(100)-oriented RbC2N7O6 surface (P-1, No. 2), a half-occupied layer of O termination above O, from the bulk band edges / r²SCAN / ionization potential (IP): 7.51 eV
Cu2InAlTe4 (I-4), (101) surface, ending in Te over Al, from the bulk band edges / HSE / ionization potential (IP): 5.35 eV
La3NbO7 (Cmcm), (110) surface, ending in half a plane of O over O, from the bulk band edges / r²SCAN / ionization potential (IP): 5.68 eV
(101)-oriented Sr4(CN2)N2 surface (Pnma, No. 62), Sr termination above N, N (out of CN), Sr, C (out of CN) and 2 N, from the bulk band edges / r²SCAN / ionization potential (IP): 2.21 eV
(110)-oriented Mg2HgZnSe4 surface (I-42m, No. 121), HgZnSe2 termination above Se, from the bulk band edges / HSE / ionization potential (IP): 6.68 eV
(010)-oriented CaLaCrWO6 surface (Pc, No. 7), 2 O termination above Ca, from the bulk band edges / HSE / ionization potential (IP): 3.97 eV
BaYAgSe3 (P21/m), (100) surface, ending in Ag over Se, from the bulk band edges / HSE / ionization potential (IP): 5.23 eV
(0001)-oriented LiNO3 surface (R-3c, No. 167), a half-occupied layer of Li termination above NO3, from the bulk band edges / HSE / ionization potential (IP): 7.67 eV